According to PBE+D3(BJ), In2PI [R3m] (at 0.5 GPa) has a volume change of -2.243 %.
At the DFT-LDA level, Cd₃SeTe₂ [P3m1] (external pressure of 6 GPa) shows a volume change of -9.216 %.
According to rev-vdW-DF2, GeBi2Te4 [R-3m] (at 1.5 GPa) has a volume change of -3.671 %.
At the DFT (PBEsol) level, Ce₂RuAlO₆ [P4/mmm] (external pressure of 2.5 GPa) shows a volume change of -1.127 %.
According to DFT (PBE), BaTi2SnS6 [P4/mmm] (at 0.5 GPa) has a volume change of -0.656 %.
According to DFT (PBE), TiSiC₂ [P3m1] (external pressure of 3 GPa) has a volume change of -1.590 %.
At the PBE+D3(BJ) level, NbW₂MoS₈ [P3m1] (external pressure of 2 GPa) shows a volume change of -3.253 %.
According to DFT-LDA, Hf4Nb [P-3m1] (at 1.5 GPa) has a volume change of -1.150 %.